First-principles data

Compound  Symmetry  Case  Functional  Result
MgRuSb  Pnma  99Ru Mössbauer spectrum  r²SCAN  δIS (Ru, rel. to Ru metal) -0.57 mm/s; electric quadrupole interaction parameter eQV_zz for ruthenium -0.23 mm/s; ruthenium electric field gradient (Vzz) -3.01 ×10²¹ V/m²; Ru-site field-gradient asymmetry parameter 0.65
BrCl6HRu  C2  99Ru Mössbauer spectroscopy  r²SCAN+rVV10  δIS (Ru, rel. to Ru metal) -0.38 mm/s; electric quadrupole interaction parameter eQV_zz for ruthenium 1.11 mm/s; ruthenium electric field gradient (Vzz) 14.3 ×10²¹ V/m²; Ru-site field-gradient asymmetry parameter 0.92
RuV8  I4/mmm  99Ru Mössbauer spectroscopy  r²SCAN  δIS (Ru, rel. to Ru metal) 0.21 mm/s; electric quadrupole interaction parameter eQV_zz for ruthenium 0.33 mm/s; ruthenium electric field gradient (Vzz) 4.25 ×10²¹ V/m²; Ru-site field-gradient asymmetry parameter 0.00
RuPt4  R-3m  99Ru Mössbauer spectrum  r²SCAN  δIS (Ru, rel. to Ru metal) -0.20 mm/s; electric quadrupole interaction parameter eQV_zz for ruthenium 0.13 mm/s; ruthenium electric field gradient (Vzz) 1.73 ×10²¹ V/m²; Ru-site field-gradient asymmetry parameter 0.00
RuTa6W3  P2_1/m  99Ru Mössbauer spectroscopy  r²SCAN  δIS (Ru, rel. to Ru metal) 0.01 mm/s; electric quadrupole interaction parameter eQV_zz for ruthenium -0.09 mm/s; ruthenium electric field gradient (Vzz) -1.18 ×10²¹ V/m²; Ru-site field-gradient asymmetry parameter 0.59
Ir5Nb6Ru  C2/m  99Ru Mössbauer spectroscopy  r²SCAN  δIS (Ru, rel. to Ru metal) -0.02 mm/s; electric quadrupole interaction parameter eQV_zz for ruthenium 0.46 mm/s; ruthenium electric field gradient (Vzz) 5.98 ×10²¹ V/m²; Ru-site field-gradient asymmetry parameter 0.09
Ru2InSn  Fm-3m  99Ru Mössbauer spectrum  r²SCAN  δIS (Ru, rel. to Ru metal) -0.79 mm/s; electric quadrupole interaction parameter eQV_zz for ruthenium 0.00 mm/s
La6Ni4RuAl3Sn  P-6m2  99Ru Mössbauer spectrum  r²SCAN  δIS (Ru, rel. to Ru metal) 0.13 mm/s; electric quadrupole interaction parameter eQV_zz for ruthenium 0.68 mm/s; ruthenium electric field gradient (Vzz) 8.79 ×10²¹ V/m²; Ru-site field-gradient asymmetry parameter 0.00